Computed values

We ran HSE06 on r2SCAN geometries on an O atom (bonded to 1 In, 2 Ga and 1 Zn at 1.88 to 2.22 Å) in low-density a-InGaZnO4 model with ρ = 5.24 g·cm⁻³ (quenched sample no. 3, free of defects) (remark: such values missed their lab check; a learned potential made the glass) and found that its quadrupole coupling C_Q of ¹⁷O is 2.41 MHz.